First-principles data

CaFCl in P4/nmm, -0.75% biaxial strain in the (001) plane by DFT-LDA → (001) out-of-plane strain 0.963 %
O6 Pb2 Sn1 Ti1 in #99 by MACE-MPA-0 (machine-learned potential) → wavenumber of the lowest-lying optical phonon at the Brillouin zone centre (negative if imaginary) 24.95 1/cm
Al1 C4 Si1 Ti6 in #187, -3% uniaxial strain along [11-20], other dimensions held by DFT (PBE) → average DOS within approximately ±0.4 eV of the Fermi level 0.323 states/eV per atom, energy difference ΔE with respect to the unstrained lattice 13.36 meV atom⁻¹, uniaxial stress (+ tensile, − compressive) -11.64 GPa
Cd2Bi in Fmmm by DFT (PBE) → calculated band gap 0.00 eV
GeSb2Te4, sheet by DFT (PBE) → calculated direct band gap 0.869 eV
Ge2 Si1 in #44, at 8 GPa by Tersoff (force field) → wavenumber of the lowest-lying optical phonon at the Brillouin zone centre (negative if imaginary) 142.0 1/cm
NaLiTa2O4 in P-3m1, -0.8% biaxial strain in the (0001) plane by HSE06@PBE → calculated direct band gap 2.727 eV
Ta2O5 in Pmm2, +3% uniaxial strain along [010], other dimensions held by optB88-vdW → calculated band gap 1.91 eV [experiment: unstrained Ta2O5 (phase not stated): band gap 4.0 eV (approximate)]
rock-salt FeN, on the lattice of VN by WC → total magnetic moment per atom 1.25 μB per atom
Al1 Sb1 by PBE0 → calculated direct band gap 2.837 eV [experiment: smallest direct gap 2.22 eV (zincblende, 298 K, electroreflectance)]
Mg1 Sr1 in #221 by DFT (PBEsol) → cell volume per atom 35.3 Å3/atom
S1 Se2 Zn3 in #119, -3% uniaxial strain along [001], other dimensions held by Stillinger-Weber (force field) → energy difference ΔE with respect to the unstrained lattice 7.179 meV atom⁻¹, uniaxial stress (+ tensile, − compressive) -3.582 GPa
CdZnO2 in P3m1, -1% biaxial strain in the (0001) plane by DFT-LDA → cell volume per atom 13.3 Å3/atom
H1 O1 Rb1 in #63, +2% biaxial strain in the (001) plane by PET-OMat-S+D3(BJ) (machine-learned potential) → wavenumber of the lowest-lying optical phonon at the Brillouin zone centre (negative if imaginary) -213.7 1/cm
Se1 Zn1, -1.5% biaxial strain in the (001) plane by DFT (PBE) → wavenumber of the lowest-lying optical phonon at the Brillouin zone centre (negative if imaginary) 209.3 1/cm
Ag1 Co1 In1 Pd1 in #156 by PET-OMat-S (machine-learned potential) → cell volume per atom 16.7 Å3/atom